DFT results

Crystal & Case & Method & Bond length from Si to the phenolic O of the ligand [angstrom] & Shortest distance from Si to a coordinated hydroxide oxygen [angstrom] & Greatest silicon–oxygen distance to coordinated OH⁻ [angstrom] \\
\hline
[Si(C$_9$H$_6$NO)(OH)$_4$]- in aqueous media & trigonal bipyramidal, singlet, ligand bound by 1 phenolic O; ligand, in any protonation state: 8-hydroxyquinolinate & B3LYP-D4/C-PCM with no outer waters & 1.810 & 1.688 & 1.763 \\